Within LAK with a full core hole on r2SCAN geometries, an O atom (neighbours Ga at 1.86 Å (which has 4 O), Zn at 1.98 Å (5 O), Ga at 2.09 Å (6 O), In at 2.39 Å (3 O); 3.49 Å from the defect) at an O vacancy (charge 0; the missing O was bonded to 1 In, 1 Ga and 2 Zn; nearest metals In at 1.5 Å, Ga at 1.8 Å, Zn at 2.2 Å, Zn at 2.7 Å and Ga at 3.5 Å) in melt-quenched amorphous InGaZnO4 (quench rate 3 K/ps) (remark: such values missed their lab check; a learned potential made the glass; includes a lasting rearrangement of the glass) is found to have an O K-edge absorption onset shift relative to the same atom without the defect of 0.15 eV and an E_centroid(with defect) − E_centroid(without defect) for the same atom's O K-edge absorption of -0.13 eV.
Within r2SCAN with half a core hole, an O atom (neighbours Ga at 1.88 Å (which has 4 O), Ga at 2.02 Å (5 O), In at 2.15 Å (6 O), In at 2.40 Å (6 O); 2.6 Å from the defect) at an O vacancy (charge +2; the missing O was bonded to 2 Ga and 1 Zn; nearest metals Zn at 2.0 Å, Ga at 2.2 Å, Ga at 2.3 Å, Ga at 2.5 Å and Ga at 3.3 Å) in amorphous In-Ga-Zn-O (In:Ga:Zn = 2:1:1) (remark: such values missed their lab check; a learned potential made the glass) is found to have an O K-edge absorption onset shift relative to the same atom without the defect of -0.27 eV and an E_centroid(with defect) − E_centroid(without defect) for the same atom's O K-edge absorption of -0.43 eV.
An O atom (of a hydroxyl; neighbours In at 2.22 Å (which has 6 O), In at 2.26 Å (6 O), In at 2.60 Å (7 O); H at 0.975 Å; 0.97 Å from the defect) at interstitial H (charge +1; as a hydroxyl; nearest metals In at 2.6 Å, In at 2.7 Å, In at 2.8 Å, Ga at 2.9 Å and In at 3.5 Å) in amorphous In-Ga oxide (In:Ga = 3:1) was studied in r2SCAN with a full core hole (remark: such values missed their lab check; a learned potential made the glass), where its O K-edge absorption onset shift relative to the same atom without the defect equals 1.86 eV and its E_centroid(with defect) − E_centroid(without defect) for the same atom's O K-edge absorption equals 0.83 eV.
Within r2SCAN with a full core hole, an O atom (neighbours Ga at 1.87 Å (which has 4 O), Ga at 1.90 Å (4 O), Ga at 1.92 Å (4 O); 2.81 Å from the defect) at an O vacancy (charge 0; the missing O was bonded to 3 Ga; nearest metals Ga at 1.5 Å, Ga at 1.6 Å, Ga at 2.2 Å, Ga at 3.4 Å and Ga at 3.5 Å) in a-Ga2O3 (remark: such values missed their lab check; a learned potential made the glass) is found to have an O K-edge absorption onset shift relative to the same atom without the defect of 0.14 eV and an E_centroid(with defect) − E_centroid(without defect) for the same atom's O K-edge absorption of -0.02 eV.
An O atom (neighbours Zn at 1.84 Å (which has 3 O), Zn at 1.92 Å (4 O), Zn at 2.01 Å (4 O), Zn at 2.12 Å (5 O); 2.83 Å from the defect) at an O vacancy (charge +2; the missing O was bonded to 2 In and 1 Zn; nearest metals In at 2.3 Å, Zn at 2.3 Å, In at 2.7 Å, Zn at 2.8 Å and Zn at 2.9 Å) in indium zinc oxide (amorphous, 1 In per 3 Zn) was studied in r2SCAN with half a core hole (remark: such values missed their lab check; a learned potential made the glass), where its O K-edge absorption onset shift relative to the same atom without the defect equals -0.71 eV and its E_centroid(with defect) − E_centroid(without defect) for the same atom's O K-edge absorption equals -0.26 eV.
Within r2SCAN with a full core hole, an O atom (neighbours In at 2.05 Å (which has 4 O), In at 2.12 Å (6 O), In at 2.20 Å (5 O); 2.12 Å from the defect) at an O vacancy (charge +2; the missing O was bonded to 4 In; nearest metals In at 2.2 Å, In at 2.5 Å, In at 2.9 Å, In at 3.0 Å and In at 3.6 Å) in a-In2O3 (remark: such values missed their lab check; a learned potential made the glass) is found to have an O K-edge absorption onset shift relative to the same atom without the defect of -0.28 eV and an E_centroid(with defect) − E_centroid(without defect) for the same atom's O K-edge absorption of -0.40 eV.